Computed values

formula	case	theory	remark	Ir 4f7/2 core-level binding energy relative to EF (calibrated against one experimental peak) [eV]	Ir 4f7/2 chemical shift referenced to the substrate's own Ir 4f7/2 line [eV]	Ir 4f7/2 XPS shift due to initial-state effects, measured from the substrate's own peak [eV]	Ir 4f7/2 core-level shift from the substrate line (final-state part only) [eV]
0.25 ML O(fcc)/Ir(111)-(2×2)	surface Ir atom (bonded to H and 9 Ir; 1.2 Å below the adsorbate-free surface's top heavy atom; one of 2 alike) beside intact adsorbed ZrCp(NMe2)3, adsorbate coverage of 0.98 per nm²	r²SCAN ΔSCF on r²SCAN+rVV10 geometries	its lab check passed, but had no case like this	60.38	-0.43	-0.53	0.10